| Compound | Theory | Remark | ΔE_r (each adsorbed species calculated separately) [eV] |
|---|---|---|---|
| ring-opening of surface-bound cyclo[CCHCHCHCH] into CHCHCHCHC* on the aluminum/nickel-terminated (110) facet of NiAl | r2SCAN+rVV10//rev-vdW-DF2 | not checked against measurements | 0.12 |